Relaxed structures from a DFT study of P on N's site at the perfect basal screw dislocation in GaN (P63mc)

They can include metastable forms and reference structures, such as a clean host or a free molecule. Learned potentials proposed many of the starting structures, and made any amorphous part.

The defect in the dipole's cell (Ga288N287P, charge +2), relaxed in r2SCAN:
576
Lattice="16.6421 -15.5336 1.5917 16.5744 15.5336 -1.592 0 0 12.7345" pbc="T T T"
N 23.268 7.476 -0.721
Ga 10.376 8.069 -0.62
N 12.212 7.449 -0.465
Ga 21.427 8.105 -0.536
N 21.433 10.051 -0.503
Ga 12.222 10.669 -0.472
N 21.429 4.904 -0.444
Ga 12.227 5.495 -0.413
N 17.746 7.455 -0.415
Ga 15.905 8.089 -0.398
N 15.903 10.039 -0.394
Ga 17.743 10.68 -0.396
N 15.915 4.862 -0.317
Ga 17.749 5.507 -0.335
N 17.733 12.63 -0.317
Ga 15.897 13.264 -0.284
N 12.207 2.267 -0.186
N 17.736 2.27 -0.152
Ga 15.897 2.914 -0.152
Ga 23.084 0.477 0.003
N 15.921 -0.32 0.133
N 21.365 -0.332 0.127
Ga 17.743 0.325 0.104
Ga 12.236 0.321 0.179
N 3.861 2.279 0.214
Ga 29.749 2.919 0.196
N 17.748 -2.913 0.318
Ga 15.909 -2.269 0.295
N 26.036 2.293 0.305
N 12.241 -2.909 0.386
Ga 21.423 -2.269 0.408
N 10.427 -0.315 0.377
Ga 10.407 -2.259 0.528
N 10.401 -5.479 0.641
Ga 23.276 -4.894 0.64
Ga 7.611 2.907 0.565
N 7.613 4.864 0.622
Ga 26.079 5.551 0.588
N 23.285 -2.875 0.661
Ga 24.287 3.044 0.783
Ga 6.697 -4.838 0.926
N 24.238 4.937 0.897
Ga 24.202 8.103 0.858
N 27.016 -5.502 0.96
N 6.687 -2.885 0.96
Ga 9.444 5.491 0.973
N 9.427 7.46 0.963
Ga 27.019 -2.252 1.089
N 20.509 7.456 1.077
Ga 13.144 8.082 1.132
N 13.14 10.036 1.125
Ga 20.505 10.684 1.108
N 28.838 -2.912 1.231
Ga 4.852 -2.266 1.174
N 9.393 2.257 1.244
N 13.155 4.859 1.2
Ga 20.514 5.513 1.167
N 14.981 7.451 1.193
Ga 18.668 8.094 1.17
N 18.667 10.042 1.185
Ga 14.984 10.673 1.2
N 26.986 -0.31 1.277
Ga 6.643 0.354 1.318
N 20.507 2.246 1.339
N 18.684 4.859 1.26
Ga 14.99 5.5 1.261
N 14.97 12.624 1.292
Ga 18.659 13.267 1.283
N 4.836 -0.315 1.395
Ga 28.846 0.323 1.432
Ga 13.14 2.911 1.396
Ga 18.663 2.911 1.415
N 32.531 -0.32 1.472
Ga 1.148 0.326 1.49
N 14.975 2.269 1.453
N 14.999 -13.265 1.731
N 18.686 -0.328 1.725
Ga 14.993 0.322 1.707
Ga 20.511 0.309 1.73
Ga 18.68 -12.616 1.759
N 13.172 -0.319 1.785
N 28.808 2.268 1.78
Ga 4.795 2.926 1.845
N 18.695 -10.663 1.918
Ga 15.014 -10.03 1.922
N 15 -2.909 1.905
Ga 18.649 -2.277 1.899
Ga 27.006 2.968 1.921
N 13.176 -10.67 1.981
Ga 20.53 -10.028 2.007
N 15.002 -8.081 1.993
Ga 18.676 -7.456 2.013
N 18.677 -5.504 2.003
Ga 14.998 -4.858 1.992
N 20.491 -2.944 1.98
Ga 13.161 -2.267 1.952
Ga 9.442 0.324 1.959
N 6.591 2.25 2.029
N 20.527 -8.07 2.104
Ga 13.165 -7.437 2.055
N 13.163 -5.492 2.07
Ga 20.505 -4.894 2.063
P 23.998 0.669 2.149
N 26.995 4.889 2.147
N 9.472 -8.051 2.214
Ga 9.469 -4.844 2.249
N 9.459 -2.896 2.16
Ga 6.662 5.49 2.202
Ga 24.235 -7.447 2.316
N 24.231 -5.419 2.309
Ga 24.238 -2.713 2.285
N 7.631 -5.482 2.496
Ga 7.636 -2.249 2.542
N 23.385 2.279 2.527
Ga 23.294 5.498 2.538
N 23.275 7.444 2.472
Ga 26.131 -4.91 2.555
N 10.391 4.86 2.602
Ga 10.38 8.059 2.575
N 26.077 -2.913 2.657
N 21.471 4.825 2.743
N 12.216 7.445 2.717
Ga 21.439 8.097 2.651
N 21.437 10.045 2.68
Ga 12.231 10.665 2.717
N 3.92 -2.899 2.765
Ga 29.782 -2.269 2.845
N 7.685 -0.305 2.759
Ga 10.379 2.91 2.833
Ga 12.229 5.493 2.77
Ga 17.752 5.501 2.845
N 17.746 7.449 2.766
Ga 15.907 8.086 2.784
N 15.904 10.037 2.788
Ga 17.744 10.676 2.788
Ga 26.211 0.478 2.945
Ga 21.446 2.877 2.874
N 15.917 4.86 2.864
N 17.734 12.627 2.866
Ga 15.9 13.263 2.899
N 29.771 -0.319 3.014
Ga 3.9 0.34 3.035
N 12.206 2.267 2.996
N 17.739 2.263 3.026
Ga 15.901 2.911 3.028
N 2.075 -0.316 3.055
Ga 31.61 0.322 3.079
N 17.756 -13.261 3.328
Ga 15.926 -12.621 3.337
N 15.925 -0.322 3.315
Ga 17.748 0.32 3.291
N 21.35 -0.437 3.44
Ga 12.235 0.321 3.361
N 3.86 2.277 3.396
Ga 29.75 2.919 3.385
N 15.932 -10.672 3.501
Ga 17.767 -10.035 3.515
N 17.759 -2.912 3.512
Ga 15.913 -2.271 3.483
N 21.464 -10.65 3.6
Ga 12.263 -10.014 3.596
N 17.761 -8.085 3.598
Ga 15.921 -7.446 3.586
N 15.921 -5.496 3.587
Ga 17.754 -4.866 3.588
N 12.239 -2.912 3.569
Ga 21.284 -2.38 3.617
N 10.426 -0.317 3.559
N 26.106 2.35 3.586
N 12.24 -8.071 3.655
Ga 21.449 -7.46 3.713
N 21.448 -5.481 3.7
Ga 12.238 -4.857 3.667
Ga 10.407 -2.261 3.712
Ga 7.609 2.905 3.746
Ga 10.4 -7.433 3.803
N 10.399 -5.487 3.829
N 7.613 4.861 3.802
Ga 26.06 5.493 3.797
N 23.3 -8.07 3.886
Ga 23.273 -4.92 3.92
N 23.253 -2.785 3.907
Ga 23.208 -0.478 3.904
Ga 24.205 8.095 4.045
Ga 6.699 -4.839 4.111
N 6.687 -2.887 4.144
N 24.223 4.819 4.115
N 27.028 -5.516 4.155
Ga 24.277 2.871 4.167
Ga 9.447 5.482 4.159
N 9.434 7.444 4.152
N 20.512 7.439 4.25
Ga 27.035 -2.259 4.308
Ga 20.522 5.49 4.338
Ga 13.145 8.078 4.317
Ga 18.672 8.086 4.349
N 13.144 10.03 4.312
Ga 20.506 10.68 4.29
N 28.852 -2.917 4.41
Ga 4.852 -2.267 4.358
N 9.392 2.256 4.425
N 13.155 4.857 4.383
N 18.684 4.858 4.439
Ga 14.99 5.498 4.442
N 14.983 7.449 4.375
N 18.669 10.036 4.368
Ga 14.987 10.669 4.385
N 27.057 -0.315 4.484
Ga 6.642 0.353 4.502
N 20.505 2.243 4.514
N 14.978 12.618 4.475
Ga 18.659 13.265 4.466
N 4.836 -0.317 4.578
Ga 28.888 0.328 4.644
N 14.974 2.268 4.632
Ga 13.139 2.91 4.577
Ga 18.664 2.913 4.589
N 32.533 -0.321 4.653
Ga 1.15 0.325 4.673
N 15.001 -13.265 4.914
Ga 18.679 -12.617 4.941
N 18.658 -0.329 4.924
Ga 14.992 0.321 4.888
N 13.171 -0.321 4.967
Ga 20.468 0.325 4.951
N 28.844 2.267 4.982
Ga 4.794 2.922 5.029
N 18.693 -10.665 5.101
Ga 15.014 -10.031 5.106
N 14.999 -2.91 5.089
Ga 13.16 -2.269 5.135
Ga 18.645 -2.277 5.115
Ga 9.441 0.322 5.141
N 13.174 -10.67 5.166
Ga 20.528 -10.032 5.191
N 15.003 -8.083 5.178
Ga 18.676 -7.459 5.199
Ga 13.166 -7.438 5.24
N 18.672 -5.508 5.191
Ga 14.998 -4.859 5.177
N 20.483 -2.95 5.248
N 6.591 2.248 5.212
Ga 27.042 2.951 5.17
N 20.525 -8.077 5.288
N 13.163 -5.493 5.254
Ga 20.499 -4.898 5.298
N 9.458 -2.898 5.344
N 9.464 -8.09 5.405
Ga 9.468 -4.846 5.433
N 24.346 -0.486 5.44
N 27.005 4.88 5.363
Ga 6.662 5.478 5.389
Ga 24.24 -7.47 5.51
N 24.245 -5.488 5.497
Ga 24.32 -2.399 5.626
N 7.632 -5.489 5.679
Ga 26.116 -4.907 5.746
Ga 7.636 -2.25 5.726
Ga 23.28 5.488 5.719
N 23.275 7.437 5.653
N 10.392 4.852 5.787
Ga 10.378 8.061 5.766
Ga 21.436 8.087 5.829
N 26.13 -2.963 5.855
N 3.921 -2.903 5.949
N 7.684 -0.307 5.942
N 23.231 2.184 5.856
N 21.446 4.852 5.931
N 12.216 7.443 5.901
N 17.746 7.45 5.947
N 21.436 10.038 5.862
Ga 12.226 10.654 5.904
Ga 29.791 -2.279 6.036
Ga 10.379 2.905 6.016
N 15.914 4.862 6.046
Ga 12.228 5.492 5.953
Ga 17.749 5.502 6.025
Ga 15.907 8.085 5.967
N 15.905 10.035 5.974
Ga 17.745 10.674 5.97
N 17.737 12.625 6.05
Ga 26.098 0.314 6.094
Ga 21.43 2.905 6.071
Ga 15.902 13.26 6.085
N 2.076 -0.319 6.239
N 29.796 -0.331 6.211
Ga 3.901 0.337 6.219
N 12.206 2.265 6.178
N 17.733 2.269 6.203
Ga 15.895 2.914 6.207
Ga 31.625 0.319 6.27
N 17.758 -13.263 6.511
Ga 15.929 -12.622 6.521
N 15.912 -0.321 6.502
Ga 12.233 0.319 6.543
Ga 17.73 0.328 6.479
N 21.458 -0.346 6.572
N 3.861 2.274 6.581
Ga 29.77 2.918 6.579
N 15.933 -10.673 6.685
Ga 17.769 -10.035 6.7
N 17.743 -2.916 6.705
Ga 15.905 -2.27 6.671
N 10.424 -0.318 6.741
N 26.022 2.238 6.716
N 21.462 -10.657 6.784
Ga 12.265 -10.016 6.786
N 12.24 -8.073 6.839
N 17.762 -8.085 6.786
Ga 15.921 -7.448 6.771
N 15.918 -5.499 6.772
Ga 17.749 -4.867 6.776
N 12.238 -2.914 6.752
Ga 21.446 -2.298 6.817
Ga 23.26 0.338 6.754
Ga 21.454 -7.471 6.902
N 21.456 -5.518 6.886
Ga 12.236 -4.859 6.851
Ga 10.406 -2.262 6.894
Ga 7.611 2.9 6.932
Ga 10.398 -7.441 6.983
N 10.398 -5.493 7.01
N 7.615 4.853 6.988
Ga 26.059 5.514 6.984
N 23.301 -8.094 7.074
Ga 23.29 -4.908 7.091
N 23.27 -2.962 7.101
Ga 24.201 8.098 7.224
N 27.024 -5.521 7.348
Ga 6.698 -4.842 7.292
N 6.687 -2.889 7.327
Ga 24.235 2.914 7.315
N 24.227 4.851 7.3
Ga 9.448 5.477 7.344
N 9.436 7.433 7.339
N 20.506 7.453 7.434
Ga 4.852 -2.269 7.541
Ga 27.052 -2.286 7.499
Ga 20.505 5.508 7.519
Ga 13.144 8.078 7.502
Ga 18.666 8.091 7.532
N 13.144 10.028 7.499
Ga 20.506 10.68 7.471
N 28.869 -2.931 7.603
N 9.395 2.253 7.611
N 13.152 4.859 7.567
N 18.671 4.866 7.624
Ga 14.988 5.499 7.625
N 14.983 7.449 7.559
N 18.667 10.04 7.552
Ga 14.984 10.669 7.569
N 27.059 -0.341 7.652
Ga 6.642 0.351 7.686
N 20.472 2.259 7.7
N 14.979 12.619 7.662
Ga 18.659 13.265 7.65
N 4.836 -0.318 7.763
N 32.541 -0.325 7.844
Ga 28.871 0.318 7.816
N 14.97 2.27 7.814
Ga 13.136 2.911 7.761
Ga 18.646 2.92 7.773
Ga 1.154 0.324 7.859
N 15.016 -13.268 8.104
Ga 18.68 -12.619 8.126
N 18.672 -0.326 8.088
Ga 14.981 0.323 8.071
Ga 20.486 0.331 8.095
N 13.163 -0.321 8.15
N 28.822 2.262 8.151
Ga 4.795 2.92 8.213
N 18.694 -10.668 8.285
Ga 15.018 -10.03 8.292
N 14.993 -2.912 8.274
Ga 13.156 -2.269 8.319
Ga 18.67 -2.276 8.282
Ga 9.442 0.322 8.325
Ga 27 2.914 8.31
N 13.183 -10.671 8.353
Ga 20.529 -10.035 8.376
N 15.003 -8.082 8.362
Ga 18.685 -7.451 8.382
Ga 13.165 -7.44 8.425
N 13.161 -5.495 8.439
N 18.685 -5.499 8.372
Ga 14.995 -4.86 8.361
N 20.512 -2.916 8.397
N 24.311 -0.338 8.423
N 6.592 2.245 8.398
N 20.526 -8.084 8.477
Ga 20.519 -4.871 8.457
N 9.459 -2.898 8.527
N 26.998 4.854 8.53
N 9.464 -8.077 8.59
Ga 9.468 -4.846 8.614
Ga 6.662 5.477 8.571
Ga 24.242 -7.474 8.694
N 24.25 -5.516 8.679
Ga 24.25 -2.278 8.673
N 23.269 7.454 8.834
N 7.631 -5.486 8.861
Ga 26.087 -4.876 8.921
Ga 7.636 -2.25 8.908
Ga 23.269 5.509 8.896
Ga 10.375 8.073 8.941
N 26.071 -2.921 9.028
N 23.192 2.232 9.019
N 10.393 4.85 8.973
Ga 21.431 8.1 9.012
N 21.435 10.048 9.047
N 3.921 -2.902 9.132
N 7.686 -0.308 9.126
N 21.433 4.876 9.113
Ga 12.227 5.494 9.138
N 12.213 7.447 9.087
N 17.743 7.456 9.132
Ga 12.218 10.662 9.082
Ga 29.792 -2.277 9.221
Ga 26.064 0.318 9.235
Ga 10.381 2.905 9.202
Ga 21.395 2.932 9.248
N 15.908 4.864 9.231
Ga 17.74 5.509 9.208
Ga 15.903 8.088 9.151
N 15.903 10.038 9.158
Ga 17.742 10.678 9.154
N 17.734 12.628 9.235
Ga 15.899 13.263 9.269
N 2.077 -0.319 9.426
N 29.79 -0.328 9.39
Ga 3.901 0.338 9.405
N 12.209 2.265 9.365
N 17.719 2.27 9.386
Ga 15.887 2.916 9.391
Ga 31.618 0.32 9.451
Ga 17.724 0.326 9.643
N 17.763 -13.264 9.698
Ga 15.938 -12.621 9.708
N 15.908 -0.322 9.677
N 21.434 -0.324 9.737
Ga 12.235 0.32 9.729
Ga 29.759 2.918 9.749
Ga 15.91 -2.271 9.847
Ga 23.23 0.365 9.788
N 3.862 2.275 9.767
N 15.938 -10.672 9.87
Ga 17.772 -10.032 9.883
N 12.237 -2.911 9.937
N 17.75 -2.914 9.875
N 10.425 -0.316 9.926
N 26.007 2.251 9.885
N 21.463 -10.661 9.968
Ga 12.258 -10.025 9.965
N 12.236 -8.079 10.022
N 17.764 -8.082 9.966
Ga 15.924 -7.446 9.953
N 15.921 -5.497 9.954
Ga 12.237 -4.855 10.034
Ga 17.753 -4.864 9.951
Ga 21.446 -2.278 9.98
Ga 21.46 -7.457 10.078
N 21.465 -5.5 10.058
Ga 10.405 -2.26 10.078
Ga 7.612 2.903 10.117
Ga 10.4 -7.431 10.165
N 10.399 -5.485 10.194
Ga 23.299 -4.863 10.231
N 23.283 -2.903 10.237
N 7.615 4.858 10.174
Ga 26.059 5.522 10.15
N 23.298 -8.098 10.259
Ga 24.223 2.947 10.449
Ga 24.203 8.11 10.403
N 27.016 -5.504 10.523
Ga 6.698 -4.837 10.475
N 6.688 -2.886 10.51
N 24.225 4.88 10.47
Ga 9.448 5.482 10.524
N 9.433 7.441 10.516
N 20.501 7.468 10.619
Ga 4.852 -2.267 10.724
Ga 27.029 -2.269 10.656
Ga 20.492 5.527 10.7
N 14.982 7.451 10.745
Ga 13.144 8.082 10.684
Ga 18.661 8.098 10.717
N 13.14 10.034 10.679
N 18.664 10.045 10.736
Ga 20.504 10.684 10.656
N 28.851 -2.921 10.782
N 27.038 -0.321 10.819
N 9.395 2.255 10.797
N 13.153 4.86 10.753
N 18.664 4.872 10.806
Ga 14.989 5.501 10.813
Ga 14.982 10.672 10.752
N 14.969 12.623 10.845
Ga 18.659 13.268 10.834
N 4.837 -0.316 10.947
Ga 6.643 0.353 10.87
N 20.452 2.274 10.883
Ga 13.139 2.912 10.947
N 32.534 -0.322 11.028
Ga 1.149 0.326 11.043
Ga 28.856 0.322 10.987
N 14.975 2.271 11.005
Ga 18.628 2.927 10.954
Ga 20.433 0.341 11.24
N 15.009 -13.266 11.282
Ga 18.682 -12.617 11.311
N 13.17 -0.318 11.336
N 18.64 -0.329 11.257
Ga 14.991 0.323 11.257
N 28.821 2.267 11.326
Ga 4.796 2.927 11.397
N 13.182 -10.671 11.532
N 18.696 -10.665 11.469
Ga 15.017 -10.03 11.472
N 15.003 -8.082 11.544
Ga 14.997 -4.858 11.542
N 14.996 -2.91 11.455
Ga 13.159 -2.266 11.502
Ga 18.665 -2.277 11.454
N 24.299 -0.304 11.544
Ga 9.443 0.324 11.511
Ga 27.011 2.939 11.457
Ga 20.531 -10.031 11.556
Ga 13.165 -7.439 11.605
Ga 18.683 -7.45 11.563
N 13.163 -5.493 11.62
N 18.684 -5.498 11.553
Ga 20.514 -4.869 11.619
N 20.512 -2.917 11.564
N 6.592 2.249 11.582
N 20.527 -8.078 11.654
N 9.459 -2.892 11.711
N 27.001 4.875 11.699
N 9.465 -8.069 11.768
N 24.246 -5.497 11.842
Ga 9.469 -4.839 11.797
Ga 24.253 -2.238 11.803
Ga 6.665 5.489 11.755
Ga 24.241 -7.465 11.862
N 7.632 -5.477 12.044
Ga 26.084 -4.859 12.093
Ga 7.636 -2.248 12.093
N 23.184 2.338 12.134
Ga 23.265 5.541 12.061
N 26.058 -2.9 12.207
N 10.391 4.858 12.158
N 3.92 -2.899 12.316
N 7.686 -0.305 12.31
Ga 29.779 -2.274 12.398
Ga 26.046 0.359 12.391
Ga 10.38 2.909 12.386
Ga 21.378 2.973 12.411
N 2.076 -0.316 12.608
N 29.771 -0.323 12.57
Ga 3.901 0.341 12.587
Ga 31.608 0.321 12.634
N 17.757 -13.261 12.88
Ga 15.929 -12.621 12.89
N 15.935 -10.672 13.053
Ga 12.262 -10.018 13.143
Ga 17.77 -10.033 13.065
N 17.763 -8.082 13.147
Ga 15.922 -7.446 13.135
N 15.921 -5.496 13.137
Ga 17.752 -4.864 13.132
N 21.465 -10.65 13.152
N 12.239 -8.072 13.204
N 21.455 -5.502 13.232
Ga 12.24 -4.853 13.217
Ga 21.454 -7.464 13.256
Ga 10.404 -7.422 13.342
N 23.303 -8.074 13.442
